Simulation summary

LDA run on tetragonal ScMnGe (space group P4/nmm) finished: DOS within ~0.2 eV of EF = 0.677 states/eV per atom, electron spin polarization in an energy window around EF = -15.28 %, max. atomic spin moment ms = 2.382 μB
PBEsol run on (11-20)-oriented rhombohedral zinc(II) selenide surface (space group R3m), film 9.9 angstroms in thickness finished: electron affinity (EA) = 3.80 eV; vs experimental value: ZnSe (cubic, F-43m): electron affinity 4.09 eV
PBEsol run on (010)-oriented monoclinic Pb3SnS4 surface (space group C2/m), film 4.1 angstroms in thickness finished: surface energy γ = 0.24 J m⁻²
PBEsol run on monoclinic V2CuGa (space group P21/m) finished: mean atomic volume = 13.0 Å3/atom
vdW-DF-cx run on SnPtS4 (space group P3m1), P substituting for S (site 2 of 4), 1 in 16 (remark: doubtful: the moment doesn't fit the electron count, so bands are partly filled on this k-mesh) finished: total spin magnetic moment of the cell = 0.880 μB, max. atomic spin moment ms = 0.265 μB
HSE06 run on Au2Cu (space group I4/mmm), (001) surface, 22.9 Å film finished: computed band-gap energy = 0.00 eV
HSE06 run on CdHgS2 (space group P3m1), (11-20) surface, 10.4 Å film finished: valence band maximum below the vacuum level = 6.29 eV
r2SCAN run on CrPd2Au6 (space group C2/m), (001) surface, 6.1 Å film (remark: not the ground state) finished: work function Φ = 5.11 eV
PBEsol run on monoclinic In6GaSn2 (space group C2/m), neutral vacant Sn site (Va_Sn), 27-site supercell, all Δμ = 0 relative to the elemental phases finished: formation energy = 0.54 eV
r2SCAN run on hexagonal RhSn (space group P63/mmc) finished: DOS within ~0.2 eV of EF = 0.360 states/eV per atom, avg. Fermi velocity vF = 8.290 10⁵ m/s
r2SCAN run on SrAgO2 (space group P4/mmm), Cu substituting for Ag, 1 in 8 finished: DOS within ~0.4 eV of EF = 0.142 states/eV per atom
PBEsol run on orthorhombic CdHg3ZnTe5 (space group Imm2) finished: mean atomic volume = 33.1 Å3/atom